DFT results

1. CaGa$_{2}$N$_{2}$ in R$\bar{3}$m: r²SCAN mass density 5.22 g/cm3, signed distance to the hull of all other phases (positive above) 15 meV per atom, cohesive energy per atom 4.23 eV/atom
2. SbBr4 in Cmmm: r²SCAN+rVV10 mass density 4.63 g/cm3, cohesive energy per atom 2.23 eV/atom, total DOS at the Fermi energy 0.207 per eV per atom
3. Mn$_{8}$InSn$_{3}$S$_{16}$ in Pmmm: r²SCAN mass density 4.23 g/cm3, signed distance to the hull of all other phases (positive above) 37 meV per atom, cohesive energy per atom 3.88 eV/atom, total DOS at the Fermi energy 0.09 per eV per atom
4. YHf$_{3}$S$_{6}$ in I4$_{1}$/amd: r²SCAN+rVV10 mass density 6.40 g/cm3, cohesive energy per atom 6.17 eV/atom, total DOS at the Fermi energy 0.33 per eV per atom
5. MgAl$_{2}$O$_{4}$ in Imma: r²SCAN mass density 3.64 g/cm3, signed distance to the hull of all other phases (positive above) 39 meV per atom, cohesive energy per atom 6.11 eV/atom; vs experiment: MgAl2O4 (Fd-3m): density 3.6 g/cm³, cohesive energy 6.101 eV per atom
6. arsenopyrite-type OsAsS: r²SCAN+rVV10 mass density 10.03 g/cm3, signed distance to the hull of all other phases (positive above) 43 meV per atom, cohesive energy per atom 5.32 eV/atom; vs experiment: density 10.03 g/cm³ (arsenopyrite type, 298 K, X-ray density)
7. SnMo$_{2}$O$_{8}$ in C2/m: vdW-DF3-opt2 mass density 4.72 g/cm3, signed distance to the hull of all other phases (positive above) 54 meV per atom
8. CuBe$_{3}$AlO$_{5}$ in R3m: r²SCAN mass density 4.10 g/cm3, signed distance to the hull of all other phases (positive above) 5 meV per atom, cohesive energy per atom 6.01 eV/atom
9. LaAlN$_{2}$ in P2$_{1}$2$_{1}$2$_{1}$: r²SCAN mass density 5.48 g/cm3, cohesive energy per atom 5.79 eV/atom
10. BiInTeSe in R3m: HSE06+D3 mass density 7.70 g/cm3, signed distance to the hull of all other phases (positive above) 81 meV per atom
11. GeSiAs$_{2}$ in R3m: r²SCAN+rVV10 mass density 4.44 g/cm3, signed distance to the hull of all other phases (positive above) 32 meV per atom, cohesive energy per atom 3.80 eV/atom
12. PtSi$_{2}$ in Pa$\bar{3}$: r²SCAN mass density 8.21 g/cm3, signed distance to the hull of all other phases (positive above) 202 meV per atom, cohesive energy per atom 5.25 eV/atom, total DOS at the Fermi energy 0.52 per eV per atom
13. Hf$_{8}$O$_{15}$ in P1: r²SCAN mass density 10.07 g/cm3, signed distance to the hull of all other phases (positive above) 47 meV per atom, cohesive energy per atom 7.74 eV/atom
14. Cr$_{3}$Mn$_{2}$Cu$_{2}$Al$_{3}$Si$_{8}$ in P4/mmm: r²SCAN mass density 5.44 g/cm3, signed distance to the hull of all other phases (positive above) 10 meV per atom, cohesive energy per atom 4.31 eV/atom, total DOS at the Fermi energy 0.13 per eV per atom
15. CdInGaGeN4 in Pc: r²SCAN mass density 6.69 g/cm3, signed distance to the hull of all other phases (positive above) 16 meV per atom, cohesive energy per atom 3.89 eV/atom
16. LiCuF$_{4}$ in I4/mcm: r²SCAN mass density 3.88 g/cm3, signed distance to the hull of all other phases (positive above) 93 meV per atom, cohesive energy per atom 3.57 eV/atom
17. Li$_{5}$Cd$_{4}$SnSb$_{3}$ in P$\bar{4}$2m: r²SCAN mass density 5.31 g/cm3, signed distance to the hull of all other phases (positive above) 21 meV per atom, cohesive energy per atom 2.20 eV/atom
18. CaSnTe2 in C2/m: r²SCAN+rVV10 mass density 5.33 g/cm3, signed distance to the hull of all other phases (positive above) 32 meV per atom, cohesive energy per atom 3.74 eV/atom
19. MoAlP in P4/nmm: r²SCAN mass density 6.09 g/cm3, signed distance to the hull of all other phases (positive above) 94 meV per atom, cohesive energy per atom 4.71 eV/atom, total DOS at the Fermi energy 0.06 per eV per atom
20. AgNi4F12 in Pnnn: r²SCAN mass density 4.54 g/cm3, signed distance to the hull of all other phases (positive above) 29 meV per atom, cohesive energy per atom 3.80 eV/atom
21. Heusler Co2MnGa in Fm-3m: r²SCAN mass density 8.81 g/cm3, signed distance to the hull of all other phases (positive above) -1 meV per atom, cohesive energy per atom 4.09 eV/atom, total DOS at the Fermi energy 0.59 per eV per atom
22. alpha-Mg$_{3}$Sb$_{2}$: r²SCAN mass density 4.01 g/cm3, signed distance to the hull of all other phases (positive above) 21 meV per atom, cohesive energy per atom 2.54 eV/atom; vs experiment: density 4.088 g/cm³ (α)
23. Ti$_{5}$B$_{4}$C$_{3}$ in Cmmm: r²SCAN mass density 4.82 g/cm3, signed distance to the hull of all other phases (positive above) 189 meV per atom, cohesive energy per atom 6.78 eV/atom, total DOS at the Fermi energy 0.25 per eV per atom
24. BaPbBiAsF$_{4}$ in P3m1: rev-vdW-DF2 mass density 6.40 g/cm3, signed distance to the hull of all other phases (positive above) 106 meV per atom